Calculations on Bi2Au2Ba [I4/mmm] with r²SCAN+rVV10 yield a N_5d(E_F) of Ba in states/(eV·Ba atom) of 0.37, a N_5d(E_F) of Au in states/(eV·Au atom) of 0.12, a N_6s(E_F) of Bi in states/(eV·Bi atom) of 0.047 and a N_6p(E_F) of Bi in states/(eV·Bi atom) of 0.72.
With r²SCAN+rVV10, we obtain for SnLa2Se [I4_1/amd] a N_5d(E_F) of La in states/(eV·La atom) of 0.21, a N_4f(E_F) of La in states/(eV·La atom) of 0.045, a N_5s(E_F) of Sn in states/(eV·Sn atom) of 0.001, a N_5p(E_F) of Sn in states/(eV·Sn atom) of 0.31 and a N_4p(E_F) of Se in states/(eV·Se atom) of 0.030.
Calculations on Ta2FeS6 [C2/m] with r²SCAN+rVV10 yield a N_3d(E_F) of Fe in states/(eV·Fe atom) of 0.49, a N_5d(E_F) of Ta in states/(eV·Ta atom) of 0.17 and a N_3p(E_F) of S in states/(eV·S atom) of 0.055.
With r²SCAN, we obtain for Nb3AsN [Cmcm] a N_4d(E_F) of Nb in states/(eV·Nb atom) of 0.71, a N_4s(E_F) of As in states/(eV·As atom) of 0.023, a N_4p(E_F) of As in states/(eV·As atom) of 0.12 and a N_2p(E_F) of N in states/(eV·N atom) of 0.094.
With r²SCAN, we obtain for W3Ta4 [I4/mmm] a N_5d(E_F) of Ta in states/(eV·Ta atom) of 0.72 and a N_5d(E_F) of W in states/(eV·W atom) of 0.64.
With r²SCAN, we obtain for Yb4Mn2Sn5 [C2/m] a N_5d(E_F) of Yb in states/(eV·Yb atom) of 0.20, a N_4f(E_F) of Yb in states/(eV·Yb atom) of 1.36, a N_3d(E_F) of Mn in states/(eV·Mn atom) of 0.24, a N_5s(E_F) of Sn in states/(eV·Sn atom) of 0.024 and a N_5p(E_F) of Sn in states/(eV·Sn atom) of 0.19.
With r²SCAN, we obtain for Zn4Ag3MgCa2 [P-4m2] a N_3d(E_F) of Ca in states/(eV·Ca atom) of 0.76, a N_4d(E_F) of Ag in states/(eV·Ag atom) of 0.041 and a N_3d(E_F) of Zn in states/(eV·Zn atom) of 0.005.
With r²SCAN, we obtain for RuMnSrGe2 [I-4m2] a N_4d(E_F) of Sr in states/(eV·Sr atom) of 0.21, a N_3d(E_F) of Mn in states/(eV·Mn atom) of 0.52, a N_4d(E_F) of Ru in states/(eV·Ru atom) of 0.68, a N_4s(E_F) of Ge in states/(eV·Ge atom) of 0.030 and a N_4p(E_F) of Ge in states/(eV·Ge atom) of 0.19.
Calculations on CaHfPt2 [P4/mmm] with r²SCAN yield a N_3d(E_F) of Ca in states/(eV·Ca atom) of 0.38, a N_5d(E_F) of Hf in states/(eV·Hf atom) of 0.70 and a N_5d(E_F) of Pt in states/(eV·Pt atom) of 0.20.
With r²SCAN, we obtain for ordered Zr0.5Ti0.5Cu2 [P4/mmm] a N_4d(E_F) of Zr in states/(eV·Zr atom) of 0.92, a N_3d(E_F) of Ti in states/(eV·Ti atom) of 0.67 and a N_3d(E_F) of Cu in states/(eV·Cu atom) of 0.061.
Calculations on Al5NiZr2 [Pbam] with r²SCAN yield a N_4d(E_F) of Zr in states/(eV·Zr atom) of 0.62, a N_3d(E_F) of Ni in states/(eV·Ni atom) of 0.51 and a N_3p(E_F) of Al in states/(eV·Al atom) of 0.13.
With r²SCAN, we obtain for Al9Pt3Sc2 [C2/c] a N_3d(E_F) of Sc in states/(eV·Sc atom) of 0.92, a N_5d(E_F) of Pt in states/(eV·Pt atom) of 0.13 and a N_3p(E_F) of Al in states/(eV·Al atom) of 0.11.
Calculations on PdIrSr6Ba2 [Fm-3m] with r²SCAN yield a N_5d(E_F) of Ba in states/(eV·Ba atom) of 0.80, a N_4d(E_F) of Sr in states/(eV·Sr atom) of 0.50, a N_5d(E_F) of Ir in states/(eV·Ir atom) of 0.17 and a N_4d(E_F) of Pd in states/(eV·Pd atom) of 0.062.
Calculations on Zr2AsPS2 [Imm2] with r²SCAN yield a N_4d(E_F) of Zr in states/(eV·Zr atom) of 0.29, a N_4s(E_F) of As in states/(eV·As atom) of 0.005, a N_4p(E_F) of As in states/(eV·As atom) of 0.16, a N_3p(E_F) of P in states/(eV·P atom) of 0.12 and a N_3p(E_F) of S in states/(eV·S atom) of 0.062.
Calculations on Sn2FeY6 [P-62m] with r²SCAN yield a N_4d(E_F) of Y in states/(eV·Y atom) of 0.33, a N_3d(E_F) of Fe in states/(eV·Fe atom) of 0.20, a N_5s(E_F) of Sn in states/(eV·Sn atom) of 0.005 and a N_5p(E_F) of Sn in states/(eV·Sn atom) of 0.12.
Calculations on NbCuSe2 [P6_3mc] with r²SCAN yield a N_3d(E_F) of Cu in states/(eV·Cu atom) of 0.008, a N_4d(E_F) of Nb in states/(eV·Nb atom) of 0.072 and a N_4p(E_F) of Se in states/(eV·Se atom) of 0.008.
With r²SCAN, we obtain for Co7ScLa12 [R-3] a N_5d(E_F) of La in states/(eV·La atom) of 0.88, a N_4f(E_F) of La in states/(eV·La atom) of 0.086, a N_3d(E_F) of Sc in states/(eV·Sc atom) of 0.51 and a N_3d(E_F) of Co in states/(eV·Co atom) of 0.39.
With r²SCAN, we obtain for In4ScY3 [P4/mmm] a N_4d(E_F) of Y in states/(eV·Y atom) of 0.69, a N_3d(E_F) of Sc in states/(eV·Sc atom) of 0.80, a N_5s(E_F) of In in states/(eV·In atom) of 0.053 and a N_5p(E_F) of In in states/(eV·In atom) of 0.17.
Calculations on CaLaPd5P2 [P4/mmm] with r²SCAN yield a N_3d(E_F) of Ca in states/(eV·Ca atom) of 0.061, a N_5d(E_F) of La in states/(eV·La atom) of 0.21, a N_4f(E_F) of La in states/(eV·La atom) of 0.029, a N_4d(E_F) of Pd in states/(eV·Pd atom) of 0.13 and a N_3p(E_F) of P in states/(eV·P atom) of 0.18.
With r²SCAN, we obtain for BaSrCa2In4 [R-3m] a N_5d(E_F) of Ba in states/(eV·Ba atom) of 0.37, a N_4d(E_F) of Sr in states/(eV·Sr atom) of 0.26, a N_3d(E_F) of Ca in states/(eV·Ca atom) of 0.35, a N_5s(E_F) of In in states/(eV·In atom) of 0.049 and a N_5p(E_F) of In in states/(eV·In atom) of 0.51.
With r²SCAN, we obtain for Ga2AgPdSc4 [R-3m] a N_3d(E_F) of Sc in states/(eV·Sc atom) of 0.62, a N_4d(E_F) of Pd in states/(eV·Pd atom) of 0.28, a N_4d(E_F) of Ag in states/(eV·Ag atom) of 0.084, a N_4s(E_F) of Ga in states/(eV·Ga atom) of 0.016 and a N_4p(E_F) of Ga in states/(eV·Ga atom) of 0.41.
With r²SCAN, we obtain for Ni9Ti2Sc [P4/mmm] a N_3d(E_F) of Sc in states/(eV·Sc atom) of 0.059, a N_3d(E_F) of Ti in states/(eV·Ti atom) of 0.10 and a N_3d(E_F) of Ni in states/(eV·Ni atom) of 0.51.
Calculations on Pd3Se8 [R-3] with r²SCAN yield a N_4d(E_F) of Pd in states/(eV·Pd atom) of 0.68 and a N_4p(E_F) of Se in states/(eV·Se atom) of 0.50.
With r²SCAN, we obtain for CoY4B14 [P4/mnc] a N_4d(E_F) of Y in states/(eV·Y atom) of 0.42, a N_3d(E_F) of Co in states/(eV·Co atom) of 1.19 and a N_2p(E_F) of B in states/(eV·B atom) of 0.13.